DFT results

| Formula | Space group | System | Functional | Remark | Result |
|---|---|---|---|---|---|
| h-BN | P63/mmc | Si substituting for B complexed with Si substituting for B, at the measured lattice, charge 0, atom: N with 1 B at 1.43 Å and 2 Si at 1.64 to 1.75 Å, 1.6 Å from the defect | r2SCAN ΔSCF | such values missed their lab check | N 1s core-level binding energy shift from the defect-free crystal -0.70 eV; initial-state term of ΔE_B(N 1s) (defective minus perfect crystal) -0.53 eV; final-state contribution to the N 1s core-level shift relative to the perfect crystal -0.17 eV |
| rhombohedral LaAlO3 | R-3c | N substituting for O complexed with N substituting for O, charge 0, atom: N with 1 N at 1.67 Å, 1 Al at 1.86 Å and 4 La at 2.35 to 3.25 Å, part of the defect | r2SCAN ΔSCF | such values missed their lab check | N 1s core-level shift with respect to N_O in the -1 charge state 2.06 eV; N 1s BE shift due to initial-state effects, relative to the N-on-O defect at q = -1 2.03 eV; final-state relaxation contribution to the N 1s BE shift (reference: N on the O sublattice at charge -1) 0.03 eV |